Calculated properties

Within DFT-r2SCAN, the (0001) surface of Ta3C2 in P-3m1 is found to have a surface energy of 2.58 J/m2. Within DFT-HSE06, magnesium zirconate in R3̄, No. 148 is found to have a formation energy of -3.21 eV/atom. Within DFT-r2SCAN, CaTa₂B₆ in Immm, No. 71 is found to have a volume of 11.1 Å³/atom. Within DFT-r2SCAN, BaPtGe₃ in I4mm, No. 107 is found to have a net magnetic moment of 0.00 μB/atom. tetragonal strontium bismuth titanate was studied in r²SCAN with independent particles and HSE06's gap, at 589 nm, where its birefringence at 589 nm, if that lies below the direct gap equals 0.059 and its refractive index at 589 nm, if that lies below the direct gap equals 2.54. Within r²SCAN+rVV10, LaVGe₃ in P6₃/mmc, No. 194 is found to have a largest atomic moment of 1.53 μB, a magnetisation of 0.00 T, a size of the spin polarisation at Fermi level of 0.00 % and a lead of parallel spins over the best other order of -129 meV per magnetic atom. Co₂Si₃(012) in Pcca, No. 54 (NM calculation) was studied in DFT-r2SCAN, where its surface energy equals 1.14 J/m2. Within DFT-r2SCAN, Zn2SnGeAs4 in I-4 is found to have a lattice thermal conductivity along a at 300 K by the Boltzmann equation in r2SCAN of 15.49 W/(m K), a lattice thermal conductivity along b at 300 K by the Boltzmann equation in r2SCAN of 15.49 W/(m K), a lattice thermal conductivity along c at 300 K by the Boltzmann equation in r2SCAN of 16.18 W/(m K), a free path beyond which half of the heat is carried at 300 K by the Boltzmann equation in r2SCAN of 219.7 nm, a mean lattice thermal conductivity with one isotope of each element at 300 K by the Boltzmann equation in r2SCAN of 16.11 W/(m K) and a share of the heat-carrying phonons' scattering that is by four-phonon collisions at 300 K by the Boltzmann equation in r2SCAN of 8.6 %.